First-principles data

Task: estimate the DFT (r2SCAN) result for the B–vacancy complex (BGa–VAs) in ZB GaAs (charge +1, atom: Ga with 3 As at 2.50 to 2.62 Å and 1 Ga at 2.90 Å, 2.0 Å from the defect) (remark: the vacancy's electrons may be shared out unevenly).
Answer: ground-state Bader charge of Ga 0.45 e and Bader charge difference Δq of Ga (defective minus pristine crystal) -0.22 e

Q: What does rev-vdW-DF2 give for an ordered monolayer of the sulfonic acid C8H18O3S (R-SO3H → RSO3* + ½ H2, R = octyl) on unmodified ruthenium (0001) (4.54 molecules per nm², 2 per cell) (remark: this kind of calculation missed its lab check)?
A: The film thickness from the topmost atom of the uncoated substrate to the topmost atom of the monolayer, ignoring hydrogen is 11.2 angstrom.

Task: estimate the HSE06-D3(BJ)//r2SCAN+rVV10 result for the ligand transfer F* + Si(CH3)4 → CH3* + SiF(CH3)3, which hands CH3 to a top Al atom (originally bonded to 5 F) on AlF₃ in the amorphous phase (1.39 nm² cell) (remark: r2SCAN+rVV10 missed its lab check on barriers; a lower path may exist; one site of one small amorphous model).
Answer: E_a from the adsorbed state 2.04 eV, E_TS relative to the separated reactants 1.33 eV and reverse activation barrier relative to the adsorbed products 1.40 eV

Task: estimate the RPBE//rev-vdW-DF2 result for the reaction SiH3I* → SiH3* + I* on Co/Si-terminated CoSi(100) (remark: it probably has a faster way to split).
Answer: activation energy from the adsorbed reactant 0.28 eV and TS energy vs. gas-phase reactant -0.85 eV

Q: What does HSE06 ΔSCF on r2SCAN geometries give for As on the O site (AsO) in monoclinic HfO₂ (space group P2₁/c, #14) (charge +1, on the O site with 3 Hf at 2.04 to 2.14 Å, atom: Hf with 6 O at 2.08 to 2.23 Å and 1 As at 2.50 Å, 2.4 Å from the defect) (remark: such values missed their lab check, which had only other elements; the frozen core may make Hf's shifts 10 to 20% too large)?
A: The Hf 4f core-level shift relative to the perfect crystal is -0.33 eV.

Task: estimate the ωB97M-V with measured sublimation enthalpies result for the reaction MoO2I2(g) + 4 BH3(g) → Mo(s) + 2 BH2OH(g) + 2 BH2I(g) + H2(g) (remark: this method missed its lab check).
Answer: change in enthalpy on reaction, ΔH, at 298 K -5.20 eV

Task: estimate the DFT (r2SCAN) result for antipolar orthorhombic (Pbca) ZrO₂ doped with 12.5 cat.% Ga, charge-compensated by oxygen vacancies on 3.12% of the O sites (stress-free, one quasi-random Zr28Ga4O62 cell) (remark: not checked against measurements; the polar phase is strongly distorted).
Answer: energy difference from the polar Pca2_1 phase, E − E(Pca2_1) 33.6 meV per formula unit

Q: What does DFT (r2SCAN) give for B on C's site at the Si core of the Frank partial of vacancy type in hexagonal SiC (space group P6₃mc, #186) (4H polytype, Burgers vector 1/4[0001], line along ⟨11-20⟩, fault plane (0001), lowest core structure found, one defect per 12.3 Å of line) (remark: this method missed its lab check in Si)?
A: The dislocation binding energy for a Fermi level 0.57 eV above the valence band maximum, positive if attractive is 1.25 eV and the dislocation binding energy for a Fermi level 1.74 eV above the valence band maximum, positive if attractive is 1.16 eV.

Task: estimate the rev-vdW-DF2 result for CH₂CH(CH₂)O* → CH₂CHCH₂* + O* on Ir(211) (remark: not checked against measurements).
Answer: ΔE_rxn (species adsorbed separately) -1.46 eV

Task: estimate the r2SCAN+rVV10 on rev-vdW-DF2 geometries result for an ordered monolayer of the carboxylic acid C11H5F17O2 (R-COOH → RCOO* + ½ H2, R = 1H,1H,2H,2H-perfluorodecyl) on bare TiN(100) (2.8 molecules per nm², 1 per cell) (remark: this kind of calculation missed its lab check; such changes were mostly too negative).
Answer: work function change upon coating 0.96 eV

Task: estimate the PBEsol + Boltzmann transport with a constant mean free path result for hexagonal Re₇B₃ (space group P6₃mc, #186) (r2SCAN structure) (remark: the same calculation in r2SCAN missed its lab check; a component's sign depends on the scattering that is assumed).
Answer: normal Hall coefficient at 295 K (low field along a, negative for n-type conduction) 0.473 ×10⁻¹⁰ m³/C, low-field ordinary Hall coefficient R_H at 295 K for B ∥ c -2.09 ×10⁻¹⁰ m³/C and ordinary Hall coefficient R_0 in the weak-field limit at 295 K, averaged over directions (negative for electron-like carriers) -0.382 ×10⁻¹⁰ m³/C

Task: estimate the ωB97M-V//r2SCAN+rVV10 result for the etch reaction LaF3(s) + THF(g) → LaF3(THF)(g) of bulk LaF3 (space group P-3c1) (remark: only r2SCAN+rVV10 has a lab check's verdict).
Answer: overall ΔE per removed atom 3.66 eV

Q: What does rev-vdW-DF2 give for Hf(OiPr)4 adsorbed on bare β-Mo2N(001) (coverage 0.69 per nm², intact) (remark: the surface is metastable, as it has a lower form)?
A: The shortest O(adsorbate)-Mo(surface) bond length is 2.16 angstrom.

Q: What does RPBE//r2SCAN+rVV10 give for the reaction SiH2Cl2(g) → SiHCl2* + H* (dissociative adsorption) at the two atoms of one dimer (bare Si and bare Si) on clean Si(001)-(2×1) modelled with a four-dimer supercell (1.18 nm² cell) (remark: r2SCAN+rVV10 missed its lab check on barriers; a barrierless path may exist)?
A: The E_a from the adsorbed state is 0.43 eV, the TS energy vs. separated reactants is 0.52 eV, the reverse activation barrier E_a(rev) is 2.13 eV and the overall energy barrier (largest rise from any state to a later one) is 0.52 eV.

Task: estimate the r2SCAN-D4//ωB97X-D3(BJ) result for gaseous Ga(OSiH3) (name: (siloxo)gallium) (remark: not checked against measurements; more diffuse functions might bind the anion more; the ion is at best metastable).
Answer: adiabatic electron affinity EA_ad 0.14 eV and first VDE of the corresponding monoanion 0.33 eV

Task: estimate the DD-r2SCAN result for an O self-interstitial (Oᵢ) in monoclinic HfZrO₄ (space group Pc, #7) (an ordered alloy, in its lowest form at each charge) (remark: not checked against measurements).
Answer: P_min (q = -2, E_F at VBM), lowest principal value of the elastic dipole tensor P_ij (P > 0 for expansion) 1.2 eV, second-largest principal value of the elastic dipole tensor P_ij at q = -2 with the Fermi level at the valence band edge (positive sign for expansion) 7.8 eV and elastic dipole tensor, max. principal value (q = -2, E_F at VBM, > 0 for expansion) 20.0 eV